DFT results

hexagonal SiGe (P63/mmc) by PW91 (remark: doubtful: it includes the strain energy of another functional's geometry) -> energy relative to the R-3m structure 379.3 meV/atom
monoclinic Bi2Se3 (C2/c) by revPBE+D3(BJ) (remark: doubtful: it includes the strain energy of another functional's geometry) -> energy relative to the R-3m structure 87.01 meV/atom
4H-SiC by PET-MAD-S 1.6 (machine-learned potential) (remark: doubtful: it includes the strain energy of another functional's geometry) -> energy relative to the R-3m structure -859.5 meV/atom
hexagonal SiSn (P63mc) by PBE -> energy relative to the R-3m structure -80.94 meV/atom
CrS2 (I-42d) by LDA (remark: doubtful: it includes the strain energy of another functional's geometry) -> energy relative to the R-3m structure 324.7 meV/atom
cubic GaSb (Pa-3) by PBE (remark: doubtful: it includes the strain energy of another functional's geometry) -> energy relative to the R-3m structure -224.4 meV/atom
orthorhombic Mg3ZnO4 (Cmmm) by PET-OMat-S+D3(BJ) (machine-learned potential) -> energy relative to the R-3m structure -1.94 meV/atom
h-BN-type MgO by SevenNet-l3i5 (machine-learned potential) -> energy relative to the R-3m structure -13.41 meV/atom
zinc-blende SnGe by PBEsol -> energy relative to the R-3m structure -63.64 meV/atom
monoclinic ScHO2 (P21/m) by MACE-MPA-0+D3(BJ) (machine-learned potential) -> energy relative to the R-3m structure -23.46 meV/atom
tetragonal Cd2SeTe (P-4m2) by SCAN (remark: doubtful: it includes the strain energy of another functional's geometry) -> energy relative to the R-3m structure -145.4 meV/atom
Sb (P63/mmc) by SevenNet-l3i5 (machine-learned potential) -> energy relative to the R-3m structure 283.5 meV/atom
body-centered cubic Ag by LDA (VWN) (remark: doubtful: it includes the strain energy of another functional's geometry) -> energy relative to the R-3m structure 30.46 meV/atom
L12 Ni3Fe by EAM (force field) -> energy relative to the R-3m structure -104.2 meV/atom
CdCl2 (P-3m1) by PET-OMAD-S+D3(BJ) (machine-learned potential) -> energy relative to the R-3m structure -0.25 meV/atom
CaC2-II by r2SCAN -> energy relative to the R-3m structure -52.08 meV/atom